RPBE//rev-vdW-DF2 run on CH2CO* fragmentation step giving CH2* + CO* on an Ru(0001) slab (remark: no saddle, as the path falls straight to the products) finished: peak energy of the proposed reaction pathway with respect to the adsorbed reactant = 0.24 eV, highest energy on the proposed pathway, relative to the vapour-phase reactant = -0.86 eV
optB88-vdW//rev-vdW-DF2 run on dissociation step Al(CH3CH(CH2)CH3)2F(ad) → Al(CH3CH(CH2)CH3)2(ad) + F(ad) on the Al/Ni-terminated NiAl(110) slab (remark: the same calculation in rev-vdW-DF2 missed its lab check; no saddle was found on the path; the top lies below the separated reactants or products) finished: peak energy of the proposed reaction pathway with respect to the adsorbed reactant = 0.59 eV, highest energy on the proposed pathway, relative to the vapour-phase reactant = -1.29 eV
RPBE//rev-vdW-DF2 run on AlCl3(a) → AlCl2(a) + Cl(a) on the Al-terminated (100) face of RuAl (remark: no saddle was found on the path) finished: peak energy of the proposed reaction pathway with respect to the adsorbed reactant = 0.51 eV, highest energy on the proposed pathway, relative to the vapour-phase reactant = -1.16 eV
RPBE//rev-vdW-DF2 run on surface reaction Ti(CH3)Cl2* → Ti(CH3)Cl* + Cl* on the Al-terminated γ-TiAl(110) surface (remark: may include the slab's own magnetism; no saddle was found on the path) finished: peak energy of the proposed reaction pathway with respect to the adsorbed reactant = 0.33 eV
optB88-vdW//rev-vdW-DF2 run on the reaction IrH(PF3)4* → Ir(PF3)4* + H* on Al/Ir-terminated IrAl(110) (remark: the same calculation in rev-vdW-DF2 missed its lab check; no saddle, as the path falls straight to the products; further bonds break past the saddle) finished: peak energy of the proposed reaction pathway with respect to the adsorbed reactant = 0.49 eV, highest energy on the proposed pathway, relative to the vapour-phase reactant = -0.29 eV
RPBE//rev-vdW-DF2 run on Zn(C2H5)2F(a) → Zn(C2H5)2(a) + F(a) on the Mo(110) facet (remark: a bond is so stretched that an adsorbate may be little more than its pieces; the path may not begin at the reactant's pose; no saddle was found on the path) finished: peak energy of the proposed reaction pathway with respect to the adsorbed reactant = 0.00 eV
optB88-vdW//rev-vdW-DF2 run on reaction Cu(hfac)(cod)* → Cu(cod)* + hfac* on Cu(111), cod: 1,5-cyclooctadiene, hfac: hexafluoroacetylacetonate (remark: the same calculation in rev-vdW-DF2 missed its lab check; no saddle was found on the path) finished: peak energy of the proposed reaction pathway with respect to the adsorbed reactant = 0.18 eV, highest energy on the proposed pathway, relative to the vapour-phase reactant = -1.17 eV
RPBE//rev-vdW-DF2 run on the reaction Al(CH3CH(CH2)CH3)Cl2* → Al(CH3CH(CH2)CH3)Cl* + Cl* on Al/Rh-terminated RhAl(110) (remark: no saddle was found on the path) finished: peak energy of the proposed reaction pathway with respect to the adsorbed reactant = 0.13 eV, highest energy on the proposed pathway, relative to the vapour-phase reactant = -0.52 eV